Calculated properties

Crystal, Symmetry, Case, Theory, Remark, Interaction energy of the pair (negative for attraction) [eV]
Ru₂Zn₁₁In, C2, large pair separation, optB88-vdW, doubtful: it includes the strain energy of another functional's geometry, -0.040
Cd₃Hg₂ZnSbSe₅, Cm, large pair separation, HSE06, doubtful: it includes the strain energy of another functional's geometry, 0.014
Mg₂Al₄Ti₂SO₁₁, P1, intermediate defect pair, PBEsol, "doubtful: the cells may differ in a second way, such as a distortion that only some of them made, so their differences needn't come from the stated change", 0.168
Mg₂Cd₄Zn₂PTe₇, R3m, intermediate defect pair, HSE06, doubtful: it includes the strain energy of another functional's geometry, -0.124
Ti₈MoSi₃C₃, Cm, intermediate defect pair, PBEsol, doubtful: the reference from which the result counts may be unsound, -0.072
LiW₁₅, R-3m, short dopant–dopant distance, PBEsol, doubtful, 0.213
Mn₇VB₈, C2, short dopant–dopant distance, r²SCAN+rVV10, doubtful: it includes the strain energy of another functional's geometry, -0.278
Sr₃Ag₃Zn₇Ga, P1, short dopant–dopant distance, HSE06, doubtful: it includes the strain energy of another functional's geometry, 0.026
W₄Ir₄MnCo₇, Pm, intermediate defect pair, r²SCAN+rVV10, doubtful: it includes the strain energy of another functional's geometry, 0.108
CoSi₃₁, R3, short dopant–dopant distance, PBEsol, doubtful, 0.926
InGa₅AlSb₇, Cm, large pair separation, CAM-B3LYP+SOC, doubtful: it includes the strain energy of another functional's geometry, -0.021
In₉Ga₃SbSe₁₁, P3, large pair separation, vdW-DF2, doubtful: it includes the strain energy of another functional's geometry, -0.184
Cs₆Na₂Pb₇Sb, P1, short dopant–dopant distance, vdW-DF3-opt1, doubtful: it includes the strain energy of another functional's geometry, -0.018
Ag₄Zn₂Sn₂S₂Te₅I, P1, intermediate defect pair, r2SCAN, doubtful, -0.319
Ti4Nb4Mo7Pb, Cmmm, middle pair, r²SCAN+SOC, doubtful: it includes the strain energy of another functional's geometry, 0.064
NiSb₇Te₆, C2/m, short dopant–dopant distance, HSE06, doubtful: it includes the strain energy of another functional's geometry, -0.972
Mg6Cd15Sb2Te19, Cm, close pair, r2SCAN, -, -0.505
Na6Ca3Ge3Se2Br16, P1, middle pair, BEEF-vdW, doubtful: it includes the strain energy of another functional's geometry, -1.523
Ag4Cu4Ti2SeS7, C2, close pair, LDA, doubtful: it includes the strain energy of another functional's geometry, -0.002
Ta₇MoSi₄, Immm, short dopant–dopant distance, HSE12s, doubtful: it includes the strain energy of another functional's geometry, 0.169
Pd₇WAl₁₆, Fmmm, short dopant–dopant distance, r2SCAN, doubtful, -0.620
Zr₂Rh₂₅, R-3m, large pair separation, PET-OMat-S (machine-learned potential), -, 0.087
Ba₇Tl₁₂Zn₂S₁₄, P1, large pair separation, HSE06, doubtful: it includes the strain energy of another functional's geometry, -0.562
Ge₆Si₉Sb, P1, short dopant–dopant distance, r²SCAN+SOC, doubtful: it includes the strain energy of another functional's geometry, 0.342
Pd₇SiAl₈, Cmmm, intermediate defect pair, PBEsol, doubtful, 0.469
In₂Al₆SnSb₇, Imm2, intermediate defect pair, r2SCAN, doubtful: the reference from which the result counts may be unsound, -0.183
Ga₂Al₅GeSb₈, C2, large pair separation, LDA, doubtful: it includes the strain energy of another functional's geometry, -0.058
Pd₂Au₁₆In₉, I4mm, short dopant–dopant distance, BEEF-vdW, doubtful: it includes the strain energy of another functional's geometry, -0.044
Pd₇AuNi₄Zn₄, Fd-3m, large pair separation, r2SCAN, "doubtful: the cells may differ in a second way, such as a distortion that only some of them made, so their differences needn't come from the stated change", 0.197
Ca₂Rh₂In₇Sn, Pmm2, intermediate defect pair, r2SCAN, "doubtful: the cell, or its vacuum, may be too small for this result", 0.168
Ag₉Cu₉Al₁₆In₂, Cm, large pair separation, PET-OMat-S (machine-learned potential), -, -0.095
Cu₄Al₇NiO₁₆, C222₁, intermediate defect pair, r2SCAN, "doubtful: the cells may differ in a second way, such as a distortion that only some of them made, so their differences needn't come from the stated change", 0.389